* tetragonal strontium titanium trioxide (space group I4/mcm, #140): PBEsol unit-cell edge length a 5.487 Å, lattice parameter c 7.809 Å; vs experimental value: a = 5.51, c = 7.798 Å (tetragonal, below 105 K)
* Ti3NiSi4 (space group Pmc21): PBEsol DOS within ~0.4 eV of E_F 0.555 states/eV per atom
* Mg-In compound MgIn₅ (space group P6̄2m, #189), (101̄0)-oriented surface, 15.1 Å slab: r2SCAN theoretical band gap E_g 0.00 eV
* ordered PtPdSe₂Te₁.₅S₀.₅, free-standing 2D crystal: PBEsol (remark: doubtful) electron affinity 3.87 eV